DFT results

formula	symmetry	system	method	remark	result
Y<sub>2</sub>ScN<sub>3</sub>	P-3m1	yttrium monovacancy, in the growth regime where the defect forms most readily	r2SCAN with HSE06 band edges	-	energy of formation for net charge +3 with the electron chemical potential at the VBM 5.07 eV; energy of formation for net charge +2 with the electron chemical potential at the VBM 5.64 eV; energy of formation for net charge +1 with the electron chemical potential at the VBM 6.41 eV; energy of formation for net charge -3 with the electron chemical potential at the VBM 7.32 eV
Mg3WO6	R-3	interstitial H, in the growth that favours it most	r2SCAN with HSE06 band edges	-	energy of formation for net charge +1 with the electron chemical potential at the VBM -2.27 eV; energy of formation for net charge 0 with the electron chemical potential at the VBM 1.37 eV; energy of formation for net charge -1 with the electron chemical potential at the VBM 5.99 eV
calcite-type InBO<sub>3</sub>	-	carbon dopant on an oxygen site, in the growth regime where the defect forms most readily	r2SCAN with HSE06 band edges	further charges may be stable	energy of formation for net charge -2 with the electron chemical potential at the VBM 12.53 eV
Sr<sub>2</sub>MgBiSb	Cmc2<sub>1</sub>	iron dopant on a magnesium site, in the growth regime where the defect forms most readily	r2SCAN+rVV10 with HSE06 band edges	-	energy of formation for net charge +2 with the electron chemical potential at the VBM 1.36 eV; energy of formation for net charge +1 with the electron chemical potential at the VBM 1.04 eV; energy of formation for net charge 0 with the electron chemical potential at the VBM 1.28 eV; energy of formation for net charge -1 with the electron chemical potential at the VBM 2.21 eV
HgBeS<sub>2</sub>	Pna2<sub>1</sub>	cobalt dopant on a mercury site, in the growth regime where the defect forms most readily	r2SCAN with HSE06 band edges	further charges may be stable	energy of formation for net charge -3 with the electron chemical potential at the VBM 8.78 eV
AuGaS<sub>2</sub>	Cc	magnesium dopant on a gallium site, in the growth regime where the defect forms most readily	r2SCAN with HSE06 band edges	-	energy of formation for net charge 0 with the electron chemical potential at the VBM 1.06 eV; energy of formation for net charge -1 with the electron chemical potential at the VBM 1.13 eV
La<sub>3</sub>Cu<sub>3</sub>Sb<sub>4</sub>	I-43d	carbon dopant on an antimony site, in the growth regime where the defect forms most readily	r2SCAN with HSE06 band edges	-	energy of formation for net charge +1 with the electron chemical potential at the VBM 4.57 eV; energy of formation for net charge 0 with the electron chemical potential at the VBM 4.33 eV; energy of formation for net charge -1 with the electron chemical potential at the VBM 4.38 eV
ordered Cd<sub>0.5</sub>Zn<sub>0.5</sub>Se	I-42d	nitrogen dopant on a selenium site, in the growth regime where the defect forms most readily	r2SCAN+rVV10 with HSE06 band edges	-	energy of formation for net charge +1 with the electron chemical potential at the VBM 3.44 eV; energy of formation for net charge 0 with the electron chemical potential at the VBM 3.26 eV; energy of formation for net charge -1 with the electron chemical potential at the VBM 3.33 eV
CuCdGaS<sub>3</sub>	Cm	indium dopant on a cadmium site, in the growth regime where the defect forms most readily	r2SCAN with HSE06 band edges	-	energy of formation for net charge +1 with the electron chemical potential at the VBM -0.59 eV; energy of formation for net charge 0 with the electron chemical potential at the VBM 0.81 eV; energy of formation for net charge -1 with the electron chemical potential at the VBM 2.79 eV
clinoenstatite (MgSiO<sub>3</sub>)	-	interstitial oxygen, in the growth regime where the defect forms most readily	r2SCAN with HSE06 band edges	further charges may be stable	energy of formation for net charge 0 with the electron chemical potential at the VBM 3.46 eV; energy of formation for net charge -1 with the electron chemical potential at the VBM 6.13 eV; energy of formation for net charge -2 with the electron chemical potential at the VBM 9.36 eV
ordered Hg<sub>0.5</sub>Cd<sub>0.5</sub>Te	Cm	tellurium monovacancy, 2a site, fractional coordinates 0.44, 0, 0.81, growth limit where the defect forms most readily	r2SCAN+rVV10 with HSE06 band edges	further charges may be stable	energy of formation for net charge +2 with the electron chemical potential at the VBM 0.64 eV; energy of formation for net charge 0 with the electron chemical potential at the VBM 1.41 eV
LiCuO	I4/mmm	chlorine dopant on an oxygen site, in the growth regime where the defect forms most readily	r2SCAN with HSE06 band edges	-	energy of formation for net charge +1 with the electron chemical potential at the VBM 1.88 eV; energy of formation for net charge 0 with the electron chemical potential at the VBM 3.07 eV; energy of formation for net charge -1 with the electron chemical potential at the VBM 4.86 eV